DFT results

formula, system, theory, remark, result
free pair of neutral yttrium and mercury atoms, "lowest-energy electronic solution found, head-on encounter, energy as ECM", scalar-relativistic r2SCAN, not checked against measurements, distance of closest approach at 1000 eV 0.728 Å; distance of closest approach at 3000 eV 0.530 Å
GaN, interstitial Co atom, DFT-HSE06, -, minimum Co–N interatomic distance in charge state +2 2.00 Å; minimum Co–N interatomic distance in charge state +1 2.12 Å
monoclinic HfO2, "interstitial Ti atom, at the energy minimum of the migration path", DFT-PBEsol, a rival form or path lies close; not checked against measurements, "charge-state +4 relaxation volume, Fermi level pinned to the valence band edge 10.0 Å3; ΔV_rel (q = +4, EF = EC) 16.0 Å3"
gas-phase dissociative electron attachment e⁻ + SnMe3(NH2) → SnMe3 + NH2⁻, -, r2SCAN-D4//ωB97X-D3(BJ), not checked against measurements, thermochemical threshold Eth(0 K) 2.54 eV